Simulation summary

rev-vdW-DF2 predicts that atomic O adsorbed on Ru(10-11) has a nearest surface Ru distance from adsorbate O of 2.01 Å.